DFT results

Task: estimate the PBE+D3(BJ) result for monoclinic bismuth diselenide (C2/m).
Answer: CBM effective mass 0.21 m_e

Q: What does PBE give for rhombohedral InGaAl2Se6 (R3) (remark: doubtful: the gap is so narrow that the bands may be inverted)?
A: The CBM effective mass is 0.05 m_e.

Q: What does r2SCAN give for tetragonal gallium(III) phosphate (I-4)?
A: The CBM effective mass is 0.54 m_e.

Q: What does GLLB-SC give for elpasolite caesium lithium yttrium chloride (+2% uniaxial strain along [110])?
A: The CBM effective mass is 1.34 m_e.

Q: What does PBEsol give for tetragonal Ba3PbHf2O9 (P4/mmm)?
A: The CBM effective mass is 0.33 m_e.

Task: estimate the r2SCAN result for monoclinic NbS2Cl2 (C2/m) (-3.6% uniaxial strain along [001]) (remark: doubtful).
Answer: CBM effective mass 0.86 m_e

Task: estimate the r²SCAN+D3(BJ) result for monoclinic Mo4Se7Te (Cm) (+1% uniaxial strain along [001]) (remark: doubtful).
Answer: CBM effective mass 0.60 m_e

Q: What does r²SCAN+rVV10 give for tetragonal HfWO5 (I4mm)?
A: The CBM effective mass is 0.48 m_e.

Q: What does PBEsol give for CsMgF3 (Pm-3m)?
A: The CBM effective mass is 0.43 m_e.

Task: estimate the r²SCAN+D3(BJ) result for rhombohedral La2GeI2 (R-3m).
Answer: CBM effective mass 0.46 m_e

Q: What does PBE give for rhombohedral In3Al4P4As3 (R3m)?
A: The CBM effective mass is 0.09 m_e.

Q: What does vdW-DF-C09 give for monoclinic InGaAl5As7 (Cm) (-2% uniaxial strain along [010])?
A: The CBM effective mass is 0.08 m_e.

Task: estimate the PBE result for CdZnSn2O6 (R3) (+3% shear strain between [11-20] and [0001]).
Answer: CBM effective mass 0.16 m_e

Task: estimate the PBE result for a free-standing 2D crystal of SnMgO2 (+1% biaxial strain in its plane).
Answer: CBM effective mass 0.89 m_e

Task: estimate the PBEsol result for orthorhombic MgCdHF3 (Cmcm).
Answer: CBM effective mass 1.03 m_e

Q: What does RPBE give for monoclinic Ga5AlN6 (Cm) (+1.5% biaxial strain in the (100) plane)?
A: The CBM effective mass is 0.16 m_e.